When interstitial H in AgInTe2 (P-4m2) is calculated with r2SCAN+rVV10 (remark: in a cell of 8 atoms), the volume that one added H atom takes up is 12.6 Å³.
We ran r2SCAN+U on H_{i} in rhombohedral LaCeAl2O6 (R32) and found that its volume that one added H atom takes up is 5.8 Å³ and its change of the cell's net moment with one H atom added is 0.95 μB.
We ran r2SCAN+rVV10 on H_{i} in tetragonal GaAlP2 (I-42d) and found that its volume that one added H atom takes up is 8.2 Å³ and its change of the cell's net moment with one H atom added is 0.00 μB.
We ran r2SCAN on H_{i} in tetragonal Mg3BN3 (P4/mmm) (remark: in a cell of 28 atoms) and found that its volume that one added H atom takes up is -3.3 Å³.
We ran r2SCAN on interstitial H in orthorhombic LaInO3 (Pnma) and found that its volume that one added H atom takes up is 12.9 Å³ and its change of the cell's net moment with one H atom added is 0.00 μB.
We ran r2SCAN on H_{i} in rhombohedral InAl3O6 (R3) and found that its volume that one added H atom takes up is 7.3 Å³ and its change of the cell's net moment with one H atom added is 0.00 μB.
When H_{i} in orthorhombic Li4Hg29Mn2Se32 (Cmm2) is calculated with r2SCAN+rVV10, the volume that one added H atom takes up is -4.5 Å³ and the change of the cell's net moment with one H atom added is 0.00 μB.
When H_{i} in orthorhombic FeSi2 is calculated with r2SCAN, the volume that one added H atom takes up is 2.4 Å³ and the change of the cell's net moment with one H atom added is 1 μB.
When H_{i} in monoclinic LiAlSnSiN4 (Pc) is calculated with r2SCAN, the volume that one added H atom takes up is 9.5 Å³ and the change of the cell's net moment with one H atom added is 0.93 μB.
We ran r2SCAN on interstitial H in ZnWN2 (P63/mmc) and found that its volume that one added H atom takes up is 32.2 Å³ and its change of the cell's net moment with one H atom added is 0.00 μB.
When H_{i} in cubic Y3In2Al3O12 (Ia-3d) is calculated with r2SCAN, the volume that one added H atom takes up is 5.9 Å³.
When interstitial H in FeCo2Ge4 (C2/m) is calculated with r2SCAN (remark: in a cell of 14 atoms), the volume that one added H atom takes up is 6.0 Å³.
We ran r2SCAN on H_{i} in hexagonal Mg2WMoN4 (P-6m2) and found that its volume that one added H atom takes up is 4.2 Å³ and its change of the cell's net moment with one H atom added is 0.00 μB.
When H_{i} in chalcopyrite MgSnAs2 is calculated with r2SCAN+rVV10, the volume that one added H atom takes up is 12.3 Å³ and the change of the cell's net moment with one H atom added is 0.00 μB.
We ran r2SCAN on H_{i} in tetragonal YScMg7Sn (P4/mmm) and found that its volume that one added H atom takes up is 7.5 Å³ and its change of the cell's net moment with one H atom added is 3.34 μB.
We ran r2SCAN+rVV10 on interstitial H in In2SbP (I-42d) and found that its volume that one added H atom takes up is 13.8 Å³ and its change of the cell's net moment with one H atom added is 0.94 μB.
When interstitial H in YBiTe (P4/nmm) is calculated with r2SCAN, the volume that one added H atom takes up is 6.3 Å³ and the change of the cell's net moment with one H atom added is 0.00 μB.
When H_{i} in half-Heusler NbCoSn is calculated with r2SCAN (remark: in a cell of 12 atoms), the volume that one added H atom takes up is 3.1 Å³.
When H_{i} in rhombohedral CaCeAlGeO6 (R3) is calculated with r2SCAN+U, the volume that one added H atom takes up is 7.7 Å³ and the change of the cell's net moment with one H atom added is -3.98 μB.
When interstitial H in Al2SbP (I-42d) is calculated with r2SCAN+rVV10, the volume that one added H atom takes up is 1.7 Å³ and the change of the cell's net moment with one H atom added is 0.83 μB.
When H_{i} in gamma-Ge3N4 is calculated with r2SCAN (remark: in a cell of 28 atoms), the volume that one added H atom takes up is 7.9 Å³.
When H_{i} in orthorhombic NdAlO3 (Imma) is calculated with r2SCAN (remark: 4f moments left out), the volume that one added H atom takes up is 3.7 Å³ and the change of the cell's net moment with one H atom added is 0.00 μB.
We ran r2SCAN on H_{i} in thortveitite-type In2Si2O7 and found that its volume that one added H atom takes up is 11.3 Å³ and its change of the cell's net moment with one H atom added is 0.00 μB.
When H_{i} in orthorhombic InAl4N5 (Cmc21) is calculated with r2SCAN, the volume that one added H atom takes up is 6.1 Å³ and the change of the cell's net moment with one H atom added is 0.97 μB.
When interstitial H in Re2Al2GeSi (P4mm) is calculated with r2SCAN (remark: in a cell of 24 atoms), the volume that one added H atom takes up is 2.9 Å³.